DFT results

formula  space group  functional  result
Pd6Ag5Al  Cmmm, #65  DFT-r2SCAN  mean Bader basin volume (Pd) 17.3 Å³; mean Bader basin volume (Ag) 15.7 Å³; mean Bader basin volume (Al) 6.8 Å³
Sc6FeIn2  P-62m, #189  DFT-r2SCAN  colour CIELAB (L*) 71; colour CIELAB (a*) 3; colour CIELAB (b*) -2; colour CIELAB (C*) 4
AlP2O6F  C2/c  DFT-r2SCAN  hole mass (at 2° from the normal to the bc plane) 1.2 m_e; hole mass (along b) 3.9 m_e; hole mass (at 2° from c) 31 m_e
LuY15O24  C2, #5  DFT-r2SCAN  distance to the next valence band 0.01 eV